First-principles data

r2SCAN and r2SCAN+rVV10 run on Ca1 S5 Sn2 [Pmmn, #59] finished: electronic permittivity = 5.12, ionic permittivity = 5.58, refractive index = 2.26, birefringence = 0.075, reflectance below the gap = 0.150, electronic polarisability = 29.6 Å³ per formula unit
HSE06 hybrid DFT run on Cs1 O12 P3 Th2 [C2/c, #15] finished: electronic permittivity = 3.09, refractive index = 1.76, birefringence = 0.051, reflectance below the gap = 0.075, electronic polarisability = 24.5 Å³ per formula unit
r2SCAN+U and HSE06 run on Fe5O8 [C2/m] finished: electronic permittivity = 5.97, ionic permittivity = 10.9, refractive index = 2.44, birefringence = 0.253, reflectance below the gap = 0.176, electronic polarisability = 20.9 Å³ per formula unit
HSE06 hybrid DFT run on In1 Ni1 O6 Te1 [P4_2nm, #102] finished: electronic permittivity = 5.57, refractive index = 2.36, birefringence = 0.479, reflectance below the gap = 0.164, electronic polarisability = 14.7 Å³ per formula unit
r2SCAN and HSE06 run on dicesium lithium chromicyanide [Fm-3m, #225] (remark: has imaginary modes) finished: electronic permittivity = 2.46, refractive index = 1.57, birefringence = 0.000, reflectance below the gap = 0.049, electronic polarisability = 24.4 Å³ per formula unit, highest polar longitudinal frequency = 2189 cm-1
HSE06 hybrid DFT run on SrNb2O6 [C2/m] finished: electronic permittivity = 3.65, refractive index = 1.91, birefringence = 0.176, reflectance below the gap = 0.098, electronic polarisability = 14.8 Å³ per formula unit
r2SCAN and r2SCAN+rVV10 run on InGeTe3 [P-31m] finished: electronic permittivity = 11.8, ionic permittivity = 6.25, refractive index = 3.43, birefringence = 0.672, reflectance below the gap = 0.301, electronic polarisability = 29.8 Å³ per formula unit
HSE06 hybrid DFT run on Rh2 Se4 Zn1 [Fd-3m, #227] finished: electronic permittivity = 11.7, refractive index = 3.42, birefringence = 0.000, reflectance below the gap = 0.299, electronic polarisability = 26.6 Å³ per formula unit
HSE06 hybrid DFT run on K1 Na2 O9 P3 [P-1, #2] finished: electronic permittivity = 2.25, refractive index = 1.50, birefringence = 0.025, reflectance below the gap = 0.040, electronic polarisability = 14.0 Å³ per formula unit
r2SCAN meta-GGA run on Ba3V2O8 [R-3m] finished: electronic permittivity = 3.68, ionic permittivity = 15.7, refractive index = 1.92, birefringence = 0.011, reflectance below the gap = 0.099, electronic polarisability = 23.3 Å³ per formula unit
r2SCAN meta-GGA run on Ca1 N2 O1 W1 [Pmc2_1, #26] (remark: has imaginary modes) finished: electronic permittivity = 7.26, refractive index = 2.69, birefringence = 0.686, reflectance below the gap = 0.210, electronic polarisability = 10.4 Å³ per formula unit, highest polar longitudinal frequency = 1036 cm-1
r2SCAN meta-GGA run on F6 In1 Ta1 [P1, #1] finished: electronic permittivity = 2.69, refractive index = 1.64, birefringence = 0.030, reflectance below the gap = 0.059, electronic polarisability = 11.2 Å³ per formula unit, highest polar longitudinal frequency = 681 cm-1